Calculated properties

yttrium monotelluride (space group P6₃/mmc), (112̄0) surface, 4.2 Å thick layer by DFT-PBE -> mean distance to the nearest neighbour 3.013 Å, distance between the film's outermost nuclei 2.899 Å, shortest distance between two atoms 3.013 Å